Computed values

With r2SCAN meta-GGA, we obtain for the (10-16) surface of Sc$_{3}$Hf$_{2}$B$_{4}$N$_{3}$ (space group #194) a specific surface energy of 2.58 J/m².